First-principles data

Compound & Method & Result \\
\hline
Ru: the Ru(0001) surface with 1 C and 1 O added, structure 8f48d9 & PBEsol & energy difference ΔE with respect to the starting configuration -1.11 eV \\
InP containing 1.2×10¹⁵ zinc atoms per cm³ and subjected to +0.52% strain & effective-mass theory with HSE06 parameters and dopant level, in ionisation statistics & T_freeze-out 71.9 K \\